Simulation summary

Calculations on a molybdenum atom occupying a zirconium lattice site in monoclinic ZrO2 (substitution level 1/8) with r2SCAN yield a net spin moment of the cell of 2 μB.
Calculations on HfZrSe2H4 in Pm with HSE06 yield a calculated band gap of 1.00 eV.
With HSE06, we obtain for the (110) surface of ScRhCuAl in F-43m (13.1 Å film) a calculated band gap of 0.00 eV.
Calculations on InAu2Sb in R-3m with r2SCAN yield a density of states within about 0.2 eV of the Fermi level of 0.433 states/eV per atom and a mean Fermi velocity of 11.14 10⁵ m/s.